DFT results

According to r²SCAN+rVV10, H_ad–Ni_Mo complex, free-standing 2H-phase MoS$_2$ single layer has a thermodynamically stable charge state with the Fermi level at mid-gap of 0.00 e.
According to r²SCAN+rVV10, an adatom of Ti on free-standing monolayer WSe2 (2H) under 4% biaxial tension has a thermodynamically stable charge state with the Fermi level at mid-gap of 1 e.
According to rev-vdW-DF2, Si on W's site beside a vacancy of S in free-standing monolayer 2H-WS2 has a thermodynamically stable charge state with the Fermi level at mid-gap of 0.00 e.
According to rev-vdW-DF2, interstitial Pt inside the layer in free-standing monolayer 2H-MoTe2 has a thermodynamically stable charge state with the Fermi level at mid-gap of 0.00 e.
According to dielectric-dependent range-separated hybrid r²SCAN, Cr on W's site in free-standing monolayer WSSe (Janus 2H) (remark: a charge is only barely stable) has a thermodynamically stable charge state with the Fermi level at mid-gap of 0.00 e, a highest stable charge state of 1 e and a most negative stable charge state of -1 e.
According to rev-vdW-DF2, freestanding monolayer h-BN with Fe substituted at the B site has a thermodynamically stable charge state with the Fermi level at mid-gap of 0.00 e.